First-principles data

formula	space group	theory	electron effective mass [electron masses]
sodium iron oxide (Na₄Fe₂O₅)	P2₁/c, #14	r²SCAN+U	0.77
Cs3RhF7	P4/mbm	r²SCAN	38.00